Task: estimate the r2SCAN+rVV10 result for an individual Ta atom on the (111) surface of Pt (remark: the program warned about an electronic state).
Answer: nearest-neighbour distance to Pt at the preferred adsorption site 2.36 Å, vertical distance above the outermost atom of the clean surface, at the minimum-energy site 1.66 Å, q_Bader at the most stable adsorption site 1.44 e, unsigned Hirshfeld spin moment of the adatom in its ground-state adsorption site 0.00 μB and ΔE_hcp-fcc 0.067 eV

Q: What does r2SCAN+rVV10 give for a single Mo adatom on one layer of pseudomorphic Pt on Ru(0001) (remark: the added element's arrangement is assumed)?
A: The nearest-neighbour distance to Pt at the preferred adsorption site is 2.60 Å, the vertical distance above the outermost atom of the clean surface, at the minimum-energy site is 2.07 Å, the q_Bader at the most stable adsorption site is 0.83 e, the unsigned Hirshfeld spin moment of the adatom in its ground-state adsorption site is 3.40 μB and the ΔE_hcp-fcc is -0.025 eV.

Q: What does r2SCAN+rVV10 give for an adsorbed Cu monomer on a pseudomorphic Pt double layer on Ir(111) (remark: the added element's arrangement is assumed)?
A: The nearest-neighbour distance to Pt at the preferred adsorption site is 2.48 Å, the vertical distance above the outermost atom of the clean surface, at the minimum-energy site is 1.91 Å, the q_Bader at the most stable adsorption site is 0.41 e, the unsigned Hirshfeld spin moment of the adatom in its ground-state adsorption site is 0.00 μB and the ΔE_hcp-fcc is 0.044 eV.